Crystal; System; Theory; Remark; Result
amorphous SiO2 with 4.1 OH/nm²; "reaction O-H* + MoO2Cl2 → O-MoO2Cl* + HCl at a full inhibitor layer of pivalic acid (bound by tBuCOOH + OH* → C5H9O2* + H2O; 2.8 per nm²), less one molecule per cell,, lateral cell area: 1.45 nm²"; rev-vdW-DF2//r²SCAN+rVV10; "not checked against measurements; one patch of a glass that a learned potential made; the slab has a lower form"; "transition-state energy (relative to the separated reactants) 0.25 eV; activation barrier (from the adsorbed state) 0.71 eV; reaction energy (from the separated reactants to the adsorbed products) -0.01 eV; reaction energy (from the separated reactants to the separated products) 0.02 eV"
bare Ru(0001) slab; "reaction Hf(NMe2)4 → Hf(NMe2)3* + NMe2* (Hf(NMe2)4 = tetrakis(dimethylamido)hafnium) at a full inhibitor layer of 1,2,4-triazole (bound by triazole → C2H3N3*; 3.8 per nm²), less one molecule per cell,, lateral cell area: 1.57 nm²"; optB88-vdW//r²SCAN+rVV10; "not checked against measurements; the inhibitors move aside, over an unknown barrier; the top may be a constrained point on the way into the layer"; "transition-state energy (relative to the separated reactants) -0.83 eV; shift of the transition-state energy by the inhibitor (inhibited less uninhibited surface, each at its best site) 1.73 eV"